Simulation summary

Q: What does MACE-MPA-0 (machine-learned potential) give for K2La2BiSb (potassium lanthanum bismuth antimonide) [Pmm2] (2 + 2 superlattice)?
A: The formation energy from the elements is -0.47 eV atom⁻¹.

Q: What does DFT (PBE) give for SnCoCuMn2Ge [P-6m2] (1 + 1 superlattice)?
A: The total magnetic moment per atom is 1.09 Bohr magnetons per atom.